BiCs5Mo4O16 in C2/c, Bi antisite on the Mo site, site (0.21, 0.31, 0.64), multiplicity 8, Wyckoff letter f | r2SCAN with HSE06 band edges | charge-state transition level (3+/2+) referenced to the VBM: 0.99 eV